V_Si–O_C in 4H-carborundum (on the hexagonal site of C and the quasi-cubic site of Si, net spin 1 μB at charge +1 and 2 μB at charge 0) was studied in r2SCAN (remark: may be a broken-symmetry spin state; such energies were too low in their lab check), where its photon energy of vertical emission on electron capture at charge +1, if radiative equals 1.74 eV, its E_abs for electron photoemission to the conduction band from q = 0 (vertical) equals 2.23 eV, its Eem^vert (h⁺ capture, initial q = 0) equals 0.38 eV and its vertical absorption energy for exciting a valence band electron to the defect at charge +1 equals 0.87 eV.
F on N's site next to a vacancy of Ga in wurtzite GaN (P63mc) (net spin 2 μB at charge +1 and 1 μB at charge 0) was studied in r2SCAN (remark: the spin is unsure; such energies were too low in their lab check), where its photon energy of vertical emission on electron capture at charge +1, if radiative equals 1.34 eV, its E_abs for electron photoemission to the conduction band from q = 0 (vertical) equals 2.08 eV, its Eem^vert (h⁺ capture, initial q = 0) equals 0.29 eV and its vertical absorption energy for exciting a valence band electron to the defect at charge +1 equals 1.02 eV.
Within HISS, V_O–La_Hf in monoclinic hafnium dioxide (P21/c) (on the O site with 3 Hf neighbours at a mean 2.08 Å, net spin 1 μB at charge 0 and 0 μB at charge -1) (remark: such values missed their lab check) is found to have a photon energy of vertical emission on electron capture at charge 0, if radiative of 0.35 eV and an E_abs for electron photoemission to the conduction band from q = -1 (vertical) of 2.34 eV.
The point defect Cr_Si in beta-trisilicon tetranitride (net spin 1 μB at charge +1 and 2 μB at charge 0) was studied in r2SCAN (remark: such energies were too low in their lab check), where its photon energy of vertical emission on electron capture at charge +1, if radiative equals 4.02 eV and its vertical absorption energy for exciting a valence band electron to the defect at charge +1 equals 0.97 eV.
P on Si's site next to a vacancy of O in α-quartz SiO2 (P3221) (net spin 1 μB at charge 0 and 0 μB at charge -1, in a metastable form at charge -1) was studied in HSE06 (remark: such energies were too low in their lab check), where its photon energy of vertical emission on electron capture at charge 0, if radiative equals 0.18 eV, its E_abs for electron photoemission to the conduction band from q = -1 (vertical) equals 3.08 eV, its Eem^vert (h⁺ capture, initial q = -1) equals 4.74 eV and its vertical absorption energy for exciting a valence band electron to the defect at charge 0 equals 7.64 eV.
The point defect Ir_i in Si (elemental silicon) (net spin 0 μB at charge +1 and 1 μB at charge 0) was studied in r2SCAN (remark: the spin is unsure; such energies were too low in their lab check), where its photon energy of vertical emission on electron capture at charge +1, if radiative equals 0.60 eV, its E_abs for electron photoemission to the conduction band from q = 0 (vertical) equals 0.75 eV and its vertical absorption energy for exciting a valence band electron to the defect at charge +1 equals 0.17 eV.
Interstitial Ru in α-Al2O3 (R-3c) (net spin 0 μB at charge +2 and 1 μB at charge +1) was studied in DD-r²SCAN (remark: such values missed their lab check), where its photon energy of vertical emission on electron capture at charge +2, if radiative equals 1.91 eV, its E_abs for electron photoemission to the conduction band from q = +1 (vertical) equals 5.55 eV, its Eem^vert (h⁺ capture, initial q = +1) equals 4.60 eV and its vertical absorption energy for exciting a valence band electron to the defect at charge +2 equals 8.24 eV.
The point defect Te_O in monoclinic zirconium oxide (on the O site with 4 Zr neighbours at a mean 2.21 Å, net spin 1 μB at charge +3 and 0 μB at charge +2, in a metastable form at charge +2) was studied in DD-r²SCAN (remark: it has rearranged away from the named sites; one charge is never the lowest (negative U); the host also self-traps holes; such values missed their lab check), where its Eem^vert (h⁺ capture, initial q = +2) equals 1.63 eV and its vertical absorption energy for exciting a valence band electron to the defect at charge +3 equals 4.17 eV.